DFT results

## diamond cubic Si (space group Fd-3m), Au on Si's site next to interstitial C, net spin 1 μB at charge 0 and 0 μB at charge -1
HISS results
remark: the spin is unsure; the same atoms are lower as another defect; may be a broken-symmetry spin state; such values missed their lab check
vertical emission energy if radiative (electron capture at charge 0): 0.59 eV
vertical photoionization energy (electron release from charge -1): 0.82 eV
vertical emission energy if radiative (hole capture at charge -1): 0.61 eV
vertical photoionization energy (hole release from charge 0): 0.83 eV

## elementary step CH4* → CH3* + H* on Al3Sc(111) (Al/Sc termination) precovered with 8.6 CH3 nm⁻², slab cell with a surface area of 1.16 nm²
harmonic transition-state theory on optB88-vdW//rev-vdW-DF2 results
remark: the same calculation in rev-vdW-DF2 missed its lab check on clean surfaces' barriers
log10 of the forward rate constant in s⁻¹ (200 °C): -9.8
log10 of the forward rate constant in s⁻¹ (300 °C): -6.3
log10 of the forward rate constant in s⁻¹ (400 °C): -3.9
log10 of the backward rate constant in s⁻¹ (300 °C, per site at unit coverages): 3.8
log10 of the reaction probability per collision from the gas (300 °C, if the layer doesn't block it): -17.3

## amorphous multicomponent oxide with In, Ga and Zn cations in a mole ratio of 2:1:3, In atom (with a share of the trapped electrons; neighbours O at 2.07 and 2.07 Å; nearest metal Zn at 2.67 Å; 3.11 Å from the defect) at interstitial H (charge -1; as a hydroxyl; nearest metals Ga at 2.3 Å, In at 2.7 Å, Zn at 2.7 Å, In at 2.9 Å and In at 3.0 Å)
LAK ΔSCF on r2SCAN geometries results
remark: not checked against measurements; a learned potential made the glass; the structure isn't a minimum in HSE06; it may ionize in a larger cell; metals trap two of the electrons, and in HSE06 such forms are almost never as stable as charge +1; without the cell's charged background, about 0.2 eV higher per unit of positive charge
core-level In 3d binding-energy shift (relative to its element's mean in the defect-free film): -0.63 eV

## amorphous multicomponent oxide with In, Ga and Zn cations in a mole ratio of 1:1:2, Zn atom (bonded to 4 O; 3.42 Å from the defect) at interstitial H (charge -1; as H on metal; nearest metals Zn at 1.7 Å, Ga at 1.7 Å, Zn at 2.6 Å, Ga at 3.2 Å and In at 3.3 Å)
r2SCAN results
remark: such values missed their lab check; a learned potential made the glass; usually not the lowest form at this charge; includes a lasting rearrangement of the glass
quadrupole coupling C_Q of ⁶⁷Zn: -18.3 MHz
field-gradient asymmetry η: 0.59

## shorted parallel-plate capacitor made of (0001)-oriented WZ Ga0.67Sc0.33N and (111)-oriented, nitrogen-terminated HfN electrodes, film thickness: 8 cation planes, alloy order: zigzag minority-cation chains, electrodes: rock-salt HfN strained to the film, interfaces: abrupt, single domain, plane order: tail to head of P
r2SCAN+rVV10 results
remark: not checked against measurements; an electrode reconstructed
mean cation Bader charge in cation plane 1: 1.70 e
mean cation Bader charge in cation plane 2: 1.71 e
mean cation Bader charge in cation plane 3: 1.70 e
mean cation Bader charge in cation plane 4: 1.70 e
mean cation Bader charge in cation plane 5: 1.70 e
mean cation Bader charge in cation plane 6: 1.70 e

## scission of the Si–N bond of SiF2–NH in the SiNx ring cluster SiF2NH(SiH2NH)3 by HF accompanied by H3O⁺ in aqueous solution, microsolvated by 3 additional H2O, c(preassociated etchant) = 1 mol/L, associative path
LC-ωPBE-D3(BJ)/SMD//B3LYP-D4 results
remark: this method missed its lab check; another path, with a much lower barrier, may be taken instead; ωB97M-V's Si-N barriers are far below those from measured etch rates
Gibbs energy barrier at 25 °C (largest rise from the reactants or any minimum reached first): 33.6 kJ/mol
log10 of the Eyring rate per bond in s⁻¹ (25 °C, 1 mol/L of preassociated etchant): 6.9

## bare Mo(110), band of the bend of NH bonded to two Mo and N (the higher in wavenumber of 2 such; one mode per cell) at the reacting site after the step N2H4 → NHNH2* + H* (N2H4 dissociates at a bond to H), 1.1 nm² cell
r2SCAN+rVV10 results
remark: such values missed their lab check in r2SCAN+rVV10; the product may have lower forms
harmonic wavenumber: 1340 cm-1
harmonic wavenumber with D in place of H: 1044 cm-1

## wurtzite AlN (space group P63mc), Hf on Al's site next to Zn on Al's site, charge +1, spin 1/2, about Cs symmetry, nucleus: Hf with 5 N at 2.02 to 2.94 Å, part of the defect, 4.98 Å from the atom with the most spin
HSE06 results
net spin on the atom (in its Voronoi cell): 0.003 electrons
net d spin on the atom (in its PAW sphere): 0.002 electrons

## amorphous oxide of In and Zn in the atomic ratio 5:1, O atom (bonded to 3 In and 1 Zn; 3.72 Å from the defect) at an O vacancy with one H 2.8 Å away (charge -1; as H on metal; the missing O was bonded to 3 In; the metals nearest to the vacant site are In at 1.5 Å, In at 1.9 Å, In at 2.3 Å, In at 2.8 Å and In at 3.4 Å)
r2SCAN results
remark: such values missed their lab check; a learned potential made the glass; metals trap two of the electrons, and in HSE06 such forms are almost never as stable as charge +1
quadrupole coupling C_Q of ¹⁷O: -2.19 MHz
field-gradient asymmetry η: 0.56

## N_O near the SiO2/Al0.25Ga0.75N heterointerface on the polar faces, 1.3 Å into the amorphous SiO2 from interface 1, the metal face, (0001), of Al0.25Ga0.75N against SiO2, at a site bonded to 1 Ga + 2 Si, Fermi level at the VBM of Al0.25Ga0.75N, against N2 molecules and O2 molecules
HISS results
remark: one site in one model; not checked against measurements
formation energy (charge +1): 3.97 eV
formation energy (charge 0): 4.44 eV
formation energy (charge -1): 6.55 eV

## GaN, (Mn_Ga–B_Ga) defect complex, charge -1, spin 5/2, about C1 symmetry, nucleus: Ga with 4 N at 1.91 to 1.96 Å, 3.17 Å from the atom with the most spin, mean of 2 alike
PBEsol on HSE06 geometries results
quadrupole coupling eQVzz/h of ⁶⁹Ga: -10.2 MHz
net spin on the atom (in its Voronoi cell): 0.011 electrons

## reaction TaHCp2(NH)* + H* → TaCp2(NH)* + H2* on N-terminated ε-TaN(10-11)
harmonic transition-state theory on optB88-vdW//rev-vdW-DF2 results
remark: the same calculation in rev-vdW-DF2 missed its lab check on barriers; the barrier may be far too high, as the path may not begin at the reactant's lowest pose; the path's real top is probably higher; probably too high; only an estimate, as no saddle converged; a reactant or product has no intact minimum
log10 of the forward rate constant in s⁻¹ (200 °C, per site at unit coverages): -3.3
log10 of the forward rate constant in s⁻¹ (300 °C, per site at unit coverages): 0.2
log10 of the forward rate constant in s⁻¹ (400 °C, per site at unit coverages): 2.6